{"compound": "ScAl", "space_group": "Pm-3m, No. 221", "system": "freestanding (100) thin film (t = 0.51 nm), 3-atomic-layer slab with two Al-terminated surfaces", "method": "r²SCAN", "remark": "this method missed its lab check on elements' work functions", "work function [eV]": 4.10}
{"compound": "interstitial O near the interface of orthorhombic Hf0.5Zr0.5O2(100) on amorphous SiO2", "system": "3.0 Å into the orthorhombic Hf0.5Zr0.5O2 from interface 2, bonded to 1 Hf + 2 Zr at charge +1, bonded to 1 Hf + 2 Zr at charge -2", "method": "HISS", "remark": "one site in one model; a metastable level in HSE06; the defect moves or rebonds away from this site; its depth differs with its charge; the same calculation in HSE06 missed its lab check", "position of the 0/-1 level above the valence-band top of orthorhombic Hf0.5Zr0.5O2 [eV]": 3.73, "position of the -1/-2 level above the valence-band top of orthorhombic Hf0.5Zr0.5O2 [eV]": 2.30}
{"compound": "niobium arsenide", "space_group": "I41md, No. 109", "system": "freestanding (112) thin film (t = 0.68 nm), 6 atomic layers thick, different top and bottom surfaces, ordered adsorption of N (3.2 atoms/nm²) on the Nb-terminated top only, conduction along [1-10] at 300 K", "method": "r²SCAN", "remark": "not checked against measurements; magnetic here, unlike the bulk, perhaps spuriously; functionals differ widely on its moments; very sensitive to the Fermi level; for the clean film: gapped, so only thermal carriers conduct and the value is very unsure", "fraction of the adsorbate-free film's ballistic conductance along the same lattice direction": 2.36}
{"compound": "a-InGaZnO (In:Ga:Zn = 5:1:3)", "system": "O atom (bonded to 1 Ga and 3 Zn; 2.84 Å from the defect) at an O vacancy (charge +2; the missing O was bonded to 2 In and 2 Zn; nearest metals In at 2.1 Å, Zn at 2.4 Å, In at 2.5 Å, Zn at 2.7 Å and Zn at 2.9 Å)", "method": "LAK on r2SCAN geometries", "remark": "such values missed their lab check; a learned potential made the glass; includes a lasting rearrangement of the glass", "oxygen-17 quadrupolar coupling C_Q [MHz]": -1.19}
{"compound": "clean cubic TaN(100) in a distorted geometry", "system": "C atom (bonded to H and 2 C, and to Ta of the surface; C-C 1.47 to 1.57 Å, C-surface Ta 2.28 Å) of intact adsorbed MgCp2, θ = 0.65 nm⁻²", "method": "r2SCAN on r2SCAN+rVV10 geometries", "remark": "the thin slab distorts; the surface is metastable, as it has a lower form; partly dissociated, with a bond stretched by over 18%", "ground-state Bader charge of C [e]": -0.23, "C Bader charge (core-hole state, incl. hole charge) [e]": -1.09, "adsorbate Bader electron gain in the core-hole state (overstates charge transfer)": 0.66}
{"compound": "V_O with added N near the a-ZrO2/a-Al2O3 interface", "system": "within non-crystalline Al2O3, 0.1 Å from interface no. 1", "method": "r²SCAN", "remark": "one site in one model; a nearby site is lower; a lower state of another sort isn't counted; not checked against measurements", "energy gain on capture of a free N atom (positive if bound) without change of the charge state 0 [eV]": 6.61}
{"compound": "amorphous In-Ga-Zn oxide (In:Ga:Zn = 1:3:6)", "system": "O atom (bonded to 1 In and 2 Zn; 3.98 Å from the defect) at interstitial H (charge -1; as a hydroxyl; nearest metals Zn at 2.3 Å, Zn at 2.5 Å, Ga at 2.6 Å, Ga at 2.6 Å and Zn at 2.7 Å)", "method": "LAK on r2SCAN geometries", "remark": "such values missed their lab check; a learned potential made the glass; it may ionize in a larger cell; metals trap two of the electrons, and in HSE06 such forms are almost never as stable as charge +1", "oxygen-17 quadrupolar coupling C_Q [MHz]": 4.96}
{"compound": "a-Zn2SiO4", "system": "reaction Si-O + H2 → Si-H + H-O of one molecule with one Si-O bond, reactant state with adjacent molecule, typical Si–O bond 1.6 Å, attacked Si with 4 O, leaving O bonded to 1 Si and 2 Zn, angles to the bond 96° and 149°", "method": "r2SCAN+rVV10", "remark": "a learned potential made the glass", "distance between the attacked Si and the leaving O [angstrom]": 1.60, "distance of the molecule's attacking hydrogen atom from the attacked silicon atom [angstrom]": 3.30, "distance between the attacking H of the molecule and the transferred H [angstrom]": 0.75, "O(leaving)–H(transferred) distance [angstrom]": 2.23}
{"compound": "bare GaN(10-10)", "system": "ordered monolayer of the carboxylic acid C13H23F3O2 (R-COOH → RCOO* + H*, R = 12,12,12-trifluorododecyl, H* on a surface anion), 2.43 molecules per nm², 2 per cell", "method": "rev-vdW-DF2", "number of gauche torsions along the tails, Ng [per cell]": 0, "⟨N_bonds⟩ (molecule–surface) [per molecule]": 2, "mean bond length between adsorbate O and surface Ga [angstrom]": 1.99}
{"compound": "m-hafnium oxide", "system": "W_Hf-Sn_Hf associate, charge -2, spin 1, about C1 symmetry, nucleus: Hf with 7 O at 2.04 to 2.24 Å, 3.39 Å from the atom with the most spin", "method": "HSE06", "Voronoi spin population of the atom [electrons]": 0.006, "integrated d spin density inside the atomic PAW sphere [electrons]": 0.005}
{"compound": "wurtzite AlN", "space_group": "P63mc", "system": "interstitial Al, net spin 1 μB at charge 0 and 0 μB at charge -1, in a metastable form at charge -1", "method": "DD-r2SCAN", "remark": "such values missed their lab check", "PL FWHM (0 K, hole capture, initial charge -1) [eV]": 0.55}
{"compound": "Al(CH3CH(CH2)CH3)(dmap) adsorbed on Al/Cu-terminated η2-CuAl(001) (axes b < c < a)", "system": "dmap: 1-dimethylamino-2-propoxide", "method": "rev-vdW-DF2", "d_min(Al_ads-Al_surf) [angstrom]": 2.56, "shortest O-Al distance (adsorbate O, surface Al) [angstrom]": 1.90, "length of the Al–C bond in the adsorbed state [angstrom]": 2.00, "longest C-C bond length in the adsorbate [angstrom]": 1.54, "length of the Al–O bond in the adsorbed state [angstrom]": 1.88, "length of the C–O bond in the adsorbed state [angstrom]": 1.45}